crystal	symmetry	system	theory	remark	result
iridium silicide (IrSi)	Pnma	tin diffusion by exchange with a vacancy, on Si's site, paired with a vacancy of Si, axes b < a < c	PBEsol on r²SCAN geometries	the same calculation in r2SCAN missed its lab check; an upper bound	activation energy of diffusion at a fixed vacancy concentration 1.21 eV
amorphous indium-gallium oxide (1:2 In:Ga)	-	O atom (bonded to 2 In and 1 Ga; 2.63 Å from the defect) at interstitial H (charge -1; as H on metal; nearest metals Ga at 1.8 Å, In at 2.0 Å, In at 2.1 Å, Ga at 3.0 Å and Ga at 3.6 Å)	HSE06 on r²SCAN geometries	such values missed their lab check; a learned potential made the glass; usually not the lowest form at this charge	C_Q (e²qQ/h) of ¹⁷O 6.20 MHz
hydroxylated anatase TiO2(001), with 4.7 terminal OH per nm²	-	surface Ti atom (bonded to 5 O, and to O of the adsorbate; 1.3 Å below the adsorbate-free surface's top heavy atom) beside the adsorbed product of the step O-TiI3* + H2O → O-TiI2(OH)* + HI (earlier: TiI4 binds at O-H and loses I as HI), coverage 0.78 per nm²	r²SCAN+rVV10	the real surface's full reconstruction is left out; the product may have lower forms	minimum Ti–O bond length 1.77 angstrom; maximum Ti–O bond length 2.07 angstrom; interatomic distance of the Ti-O bond (substrate to adsorbate) 2.02 angstrom
substitutional Sn at the Zr site 1.1 Å below the Si-terminated ZrSi2(021) surface	-	axes c < a < b, Sn relaxes off the site	rev-vdW-DF2	this method missed its lab check on pure metals	E_f(Sn_Zr) with μ_Sn from solid α-Sn and μ_Zr from solid Zr 2.82 eV